Calculated properties

At the HSE06 level, an O atom (bonded to 3 Al at 1.82 to 1.87 Å; 2.0 Å from the defect's centre; 1.3 Å into the amorphous Al2O3 from the interface) at an O vacancy (charge +2; 0.6 Å into the amorphous In3GaZn2O8 from the interface) in a stack of amorphous Al2O3 on amorphous In3GaZn2O8 (remark: one small model of the interface; includes a wider rearrangement of the stack; atoms move off their sites) shows a ground-state O partial charge from intrinsic atomic orbitals of -0.90 e.
According to HSE06 ΔSCF on r2SCAN+rVV10 geometries, a C atom (in C3H7O; bonded to H, O and 2 C) of reacted AlMe2(OiPr) (split into Al (on N), 2 × CH3 (on Si) and C3H7O (on Si)) on bare β-Si3N4 (0001) surface (adsorbed at a surface density of 0.67 × 10¹⁴ per cm²) (remark: its lab check passed, but had no case like this; the surface is metastable, as it has a lower form; other products may be lower) has a C 1s binding energy (referenced to the vacuum level of the adsorbate-free surface, calibrated to one measured line) of 292.25 eV.
According to r²SCAN, a Zn atom (bonded to 4 O; 3.72 Å from the defect) at interstitial H (charge -1; as a hydroxyl; nearest metals Zn at 2.3 Å, Zn at 2.3 Å, Zn at 2.5 Å, Zn at 2.5 Å and In at 2.6 Å) in amorphous In-Zn oxide (In:Zn = 1:5) (remark: not checked against measurements; a learned potential made the glass; it may ionize in a larger cell; metals trap two of the electrons, and in HSE06 such forms are almost never as stable as charge +1; without the cell's charged background, about 0.2 eV higher per unit of positive charge; with the core hole its sign may differ) has a Zn 1s binding energy shift without final-state effects, relative to the Zn average in the defect-free film of 0.09 eV and a Zn 1s binding energy shift in the initial-state approximation, relative to the same atom without the defect of 0.01 eV.
According to harmonic transition-state theory on r2SCAN+rVV10//rev-vdW-DF2, the loss of one H atom from adsorbed CHC(C)OH to the Ir(100) surface, leaving CHC(C)O* and H* (remark: the same calculation in rev-vdW-DF2 missed its lab check on barriers) has a log10 k_fwd (s⁻¹) at 200 °C of 0.1, a log10 k_fwd (s⁻¹) at 300 °C of 2.3, a log10 k_fwd (s⁻¹) at 400 °C of 3.9 and a base-10 logarithm of the per-site reverse rate constant in s⁻¹ at 300 °C and unit coverages of -0.2.
According to HSE06, the C_O–Be_Ga complex in β-gallium sesquioxide (minimum-energy configuration at every charge state) (remark: not checked against measurements) has a change in defect formation energy at -1.5% volumetric strain under hydrostatic deformation, charge state +3, Fermi level at the VBM of 102 meV, a change in defect formation energy at +1.5% volumetric strain under hydrostatic deformation, charge state +3, Fermi level at the VBM of -123 meV, a formation energy at -2% (001) biaxial strain relative to the unstrained crystal, charge state +3, Fermi level at the valence band maximum of -225 meV, a formation energy at +2% (001) biaxial strain relative to the unstrained crystal, charge state +3, Fermi level at the valence band maximum of 425 meV, a formation energy change ΔE_form at the VBM for defect charge +3 (uniaxial stress ∥ [100], -1% strain) of -126 meV and a formation energy change ΔE_form at the VBM for defect charge +3 (uniaxial stress ∥ [100], +1% strain) of 127 meV.
At the HSE06 level, interstitial hydrogen in amorphous indium tin zinc oxide (In:Sn:Zn = 1:1:1) (mean of the values at the individual sites) (remark: a learned potential made the glass; not checked against measurements; some of its traps are shallow in r2SCAN, and may ionise in a larger cell) shows a relative energy of OH beside two trapped electrons with respect to the hydride (q = -1) of -0.55 eV.
According to ωB97M-V/SMD//B3LYP-D4, the second transition state in the aqueous cleavage of the Si-O bond of Si(CH2CH2CF3)(CH3)2-OSiH3 (a cluster model of a silylated oxide or low-k film) by acid hydrolysis with H3O⁺ (3 further explicit waters, etchant at 1 mol/L, associative path; at this point: Si-O breaks) has a Wiberg index of the scissile Si–O bond to the leaving group of 0.18, an IAO charge on the central Si atom of 1.52 e and an intrinsic atomic orbital (IAO) charge of the departing oxygen of -0.88 e.
At the rev-vdW-DF2 level, the reaction Si3H8* → SiH3SiHSiH3* + H* on Si-terminated CoSi2(111) precovered with 2.7 Me-amd per nm² (1.49 nm² cell, Me-amd: N,N'-dimethylacetamidinate) (remark: this method missed its lab check on clean surfaces' barriers; the layer has a lower arrangement that the search missed; the surface itself rearranges; the layer rearranges into a higher form than its reference, and a lower one may exist) shows an energy barrier for the surface reaction from the adsorbed initial state of 0.69 eV and an ETS − E(gas-phase reactant) of 0.19 eV.
According to CCSD(T)//ωB97X-D3(BJ), the gas-phase dissociative electron attachment e⁻ + NbF5(AsH3) → NbF4(AsH3) + F⁻ (remark: not checked against measurements) has a thermodynamic threshold energy at 0 K of 2.03 eV.
At the r2SCAN+rVV10 level, a Cl atom (in Cl4W; bonded to W; one of 2 alike) of reacted WCl5 (split into Cl4W (on Mo and O) and Cl (on Mo)) on 0.5 ML O(3-fold hollow)/Mo(110)-(2×1) (adsorbed at a surface density of 0.89 × 10¹⁴ per cm²) (remark: other products may be lower) shows a Cl–W bond length of 2.33 Å and a vertical offset Δz from the highest non-H atom of the pre-adsorption surface of 2.2 Å.
At the rev-vdW-DF2 level, the reaction Ru(hfac)2(CO)2(g) + 5 H2(g) + 6 O2(g) → Ru(s) + 6 CO2(g) + 6 CO(g) + 12 HF(g) (hfac: hexafluoroacetylacetonate) (remark: this method missed its lab check, putting depositions too far uphill) shows a ZPE-uncorrected reaction energy (electronic energies only) of -23.78 eV, a reaction Gibbs energy at 200 °C with all gaseous species at partial pressures of 1 bar of -32.89 eV, a reaction Gibbs energy at 300 °C with all gaseous species at partial pressures of 1 bar of -34.80 eV and a reaction Gibbs energy at 400 °C with all gaseous species at partial pressures of 1 bar of -36.71 eV.
At the HSE06 level, B on Si's site next to N on O's site in HfSiO4 [I41/amd] (charge +3, spin 1/2, about C1 symmetry, nucleus: Hf with 8 O at 2.00 to 2.43 Å, 3.32 Å from the atom with the most spin) (remark: the isotropic part lacks core polarization) shows a smallest-magnitude principal value of the ¹⁷⁷Hf hyperfine tensor of 17.0 MHz, a ¹⁷⁷Hf principal hyperfine coupling constant (middle by magnitude) of 17.3 MHz and a principal component of A(¹⁷⁷Hf) with the largest absolute value of 25.3 MHz.
At the r2SCAN on r2SCAN+rVV10 geometries level, a surface Cu atom (bonded to O; 2.9 Å below the adsorbate-free surface's top heavy atom; one of 3 alike) beside reacted AlMe2(OiPr) (split into C4H10AlO (on Cu and O) and CH3 (on O)) on bare Cu2O(111) surface (adsorbed at a surface density of 0.81 × 10¹⁴ per cm²) (remark: another termination may be more stable; the surface is metastable, as it has a lower form; includes a rearrangement of the slab; other products may be lower) shows a Cu Bader charge (ground state) of 0.25 e, a final-state partial charge on Cu from Bader analysis, including the charge of the core hole of 0.77 e and a full span of initial-state Cu 2p3/2 XPS shifts within the set of like atoms (highest − lowest) of 0.20 eV.
At the PBEsol on rescaled r2SCAN geometries level, C bound to the Si vacancy in hexagonal niobium disilicide [No. 180] (C–Si coordination number 3, E_f(V_Si) included, reference states: diamond and elemental Si) (remark: not checked against measurements) shows a dissolution energy neglecting zero-point vibrations of 3.83 eV.
At the LDA on r2SCAN+rVV10 geometries level, a zero-bias MIM junction of FE Hf0.5Zr0.5O2(111) (Pca2_1) with Ru(0001) on both sides (6 cation planes thick, ordered alloy, hcp Ru strained to fit the film, single domain, polarization counted from cubic fluorite, with Ga in place of all the outermost cations and 1/2 O removed for each outermost cation at its top interface, polarized toward the top interface) (remark: not checked against measurements; an interface reacted) shows an Ez in the film (+z along the out-of-plane polarization) of 5.4 MV/cm.
According to HSE06, the Nb_Zr–Hf_Zr complex in monoclinic zirconium(IV) oxide (charge -1, spin 1, about C1 symmetry, nucleus: Hf with 7 O at 2.06 to 2.25 Å, part of the defect, 4.06 Å from the atom with the most spin) (remark: hardly checked against measurements for such a metal; the isotropic part lacks core polarization) has an A_iso(¹⁷⁷Hf) of 2.46 MHz and an axial part (A∥ − A_iso)/2 of the ¹⁷⁷Hf hyperfine tensor of 0.26 MHz.